Calculated properties

the reaction Cu(dmap)2* → Cu(dmap)* + dmap* on Al-terminated θ-CuAl2(001) precovered with 10.9 O per nm², 1.83 nm² cell, dmap: 1-dimethylamino-2-propoxide by rev-vdW-DF2 (remark: the layer has a lower arrangement that the search missed; the surface itself rearranges; the layer rearranges into a higher form than its reference, and a lower one may exist) → length of the breaking Cu-O bond in the transition state 3.32 Å, absolute value of the transition-state imaginary frequency, frozen slab 43 1/cm, q_ads(TS), net Bader charge -2.13 e, ΔE_ZPE‡ for the forward reaction 0.03 eV
α-cristobalite SiO2(101) with 4.9 single silanols per nm², band of the Si-O stretch of O bonded to Hf and Si (mixed with the Si-O stretch of OH bonded to Si; one mode per cell) at the reacting site after the step O-Hf(OMe)3* → O-HfH(OMe)2* + H2C=O (earlier: Hf(OMe)4 monomer binds at O-H and loses OMe as MeOH), 1.6 nm² cell by r²SCAN+rVV10 (remark: such values missed their lab check in r2SCAN+rVV10; the product may have lower forms) → harmonic frequency ω 1012 1/cm, ν̃_harm with H replaced by ²H 1014 1/cm
glassy In2O3, O atom (bonded to 4 In at 2.15 to 2.34 Å), quenched sample no. 6, free of defects by r²SCAN with semicore states (remark: such values missed their lab check; a learned potential made the glass) → ¹⁷O quadrupolar coupling constant C_Q 3.49 MHz
platinum interstitial in amorphous WSi2, relaxed from the largest voids, site-averaged by RPBE on r²SCAN geometries (remark: the same calculation in r2SCAN missed its lab check; a learned potential made the glass; single hops understate the barrier to diffusion) → E_m of the easiest single hop 1.00 eV, solution energy at the saddle point of the lowest-barrier hop, relative to bulk Pt -0.29 eV